DFT results

Calculations on a (100)-oriented surface of Ti-Al compound TiAl (P4/nmm, tetragonal) (5.6 Å thick layer) with PBEsol yield a surface energy of 1.7 J/m2.
Calculations on the Zn3SSe2(11-20) surface (P3m1, trigonal) (6.0 Å thick layer) with LDA (remark: doubtful: it includes the strain energy of another functional's geometry) yield a surface energy of 0.6 J/m2.
Calculations on the NbSiC2(10-10) surface (P6_3mc, hexagonal) (5.5 Å thick layer) with LDA yield a surface energy of 1.9 J/m2.
Calculations on the chalcopyrite MgSiN2(110) surface (I-42d, tetragonal) (9.8 Å thick layer) with r2SCAN (remark: doubtful: it includes the strain energy of another functional's geometry) yield a surface energy of 2.3 J/m2.
Calculations on a (010)-oriented surface of V-Co-Cu compound VCoCu (Imm2, orthorhombic) (3.5 Å thick layer) with r2SCAN+rVV10 yield a surface energy of 3.1 J/m2.
Calculations on the ordered Sn0.5Si0.5O2(100) surface (P-42_1m, tetragonal) (6.7 Å thick layer) with PBEsol yield a surface energy of 1.1 J/m2.
Calculations on the monoclinic HfO2(001) surface (13.1 Å thick layer) with PBE yield a surface energy of 1.4 J/m2.
Calculations on a (110)-oriented surface of Au-Ag compound Au5Ag (C2/m, monoclinic) (5.4 Å thick layer) with EAM (force field) yield a surface energy of 1.2 J/m2.
With PBEsol, we obtain for the Ge2BiSbTe5(010) surface (Cm, monoclinic) (6.1 Å thick layer) a surface energy of 0.2 J/m2.
Measurements on InAs (F-43m) find a surface energy of 0.43 J/m² (single crystal, (110) face, indentation). Calculations on the wurtzite InAs(10-10) surface (3.7 Å thick layer) with PBEsol yield a surface energy of 0.4 J/m2.
With PET-MAD-S 1.6 (machine-learned potential), we obtain for a (100)-oriented surface of LuOs2Si2 (lutetium osmium silicide) (I4/mmm, tetragonal) (4.1 Å thick layer) a surface energy of 2.5 J/m2.
With WC, we obtain for the (11-20) surface of HgMg3S2Te2 (P3m1) (8.6 Å film) (remark: doubtful: it includes the strain energy of another functional's geometry) a surface energy of 0.3 J/m2.
With SCAN, we obtain for a (10-10)-oriented surface of HfTi2N3 (hafnium titanium nitride) (P-3m1, trigonal) (5.3 Å thick layer) (remark: doubtful: it includes the strain energy of another functional's geometry) a surface energy of 2.8 J/m2.
When Al (Fm-3m) is measured, the mean surface energy is 1.08 J/m² (at the melting point). Calculations on the hexagonal close-packed Al(10-10) surface (14.8 Å thick layer) with PBEsol yield a surface energy of 1.0 J/m2.
With SevenNet-0 (machine-learned potential), we obtain for a (100)-oriented surface of Hf3ZrTi2N6 (hafnium zirconium titanium nitride) (C2/m, monoclinic) (14.1 Å thick layer) a surface energy of 2.4 J/m2.
Calculations on the (001) surface of NiS (Fm-3m) (14.0 Å film) with PBE (remark: doubtful: it includes the strain energy of another functional's geometry) yield a surface energy of -0.1 J/m2.